Simulation summary

| compound | space group | method | plasma energy [eV] | rms electron group velocity at E_F [×10⁵ m/s] | figure of merit ρ_0λ [×10⁻¹⁶ Ω m²] | minimum plasma frequency [eV] | ω_p,max [eV] | ρλ along the most favorable axis [×10⁻¹⁶ Ω m²] |
|---|---|---|---|---|---|---|---|---|
| Fe4Ni | #69 | DFT (r2SCAN) | 6.55 | 4.98 | 7.42 | 6.11 | 6.82 | 6.05 |